* In2Ga3AlAs6 in Pmm2, neutral In-on-Al antisite, 48-atom cell, from the pure elements: HSE06 E_f 0.60 eV
* HfMn4Al in F-43m, neutral Mn vacancy defect (Vac_Mn), 24-atom supercell, referenced to the pure elements: PBEsol E_f 1.88 eV
* HgIn4As4Se in R3m, (11-20) face, 4.3-Å-thick slab: HSE06 EA 3.39 eV
* CaCrNiAs2 in I-4m2, Mo-for-Cr substitution (Mo_Cr), 1-in-5 replacement: PBEsol mean density of states in a window of roughly ±0.4 eV centred on EF 0.606 states/eV per atom, near-EF spin polarization 8.02 %, net μ_spin per cell 7.946 μB, largest local spin magnetic moment μ_spin 1.927 μB
* Ni3GeSi2, (001) thin film, ~8 Å thick ({101} of the parent tetragonal lattice), outermost Ni replaced by Pt: HSE12s calculated band gap 0.00 eV
* C40 NbSi2 in P6222, (0001) surface, 11.0 Å film: r2SCAN average nearest-neighbor distance 2.578 Å, distance between the top and bottom atomic planes of the slab 8.839 Å, closest atom–atom distance 2.551 Å
* AgInSbS4 in Imma, P substituting for S (next to 1 Ag, 1 In and 2 Sb), 1 in 16: r2SCAN ΔE_sub 1.02 eV
* Cs2NbCl4I2 in I4/mmm: r2SCAN+SOC mean density of states in a window of roughly ±0.2 eV centred on EF 1.014 states/eV per atom
* Pb4SnS5 in C2/m: PBEsol formation energy from the elements -0.54 eV/atom
* LiNi2P2 in I4/mmm, neutral P vacancy defect (Vac_P), 25-atom supercell, referenced to the pure elements: r2SCAN E_f 2.64 eV
* Nb3V2C2N3 in P3m1, neutral N vacancy (next to 3 Nb and 3 V), 40-atom cell, from the pure elements: r2SCAN E_f 3.46 eV
* NaFeP in P4/nmm, (101) face, 6.5-Å-thick slab: PBEsol net magnetization 0.31 μB/atom